Calculated properties

r²SCAN+rVV10 predicts that In3PS3 [Pmn21] has a distance to the next valence band of 0.03 eV. r²SCAN+rVV10 shifted to the HSE06 gap predicts that AlBa2SiP [P21/m] has a calculated onset above band gap of 0.26 eV, an onset of direct absorption at 10 per μm of 1.09 eV, a direct absorption at 589 nm of 25 per μm and an efficiency of an ideal solar cell 0.5 μm thick by direct absorption of 17.5 %. r2SCAN predicts that AlCoFe4 [P4/mmm] has a volume of 11.9 Å³ per atom. r2SCAN predicts that Zn3Au12Ag [P4/mmm] has a nearest neighbours (Au–Zn) of 2.82 Å, a nearest neighbours (Au–Au) of 2.85 Å and a nearest neighbours (Ag–Au) of 2.88 Å.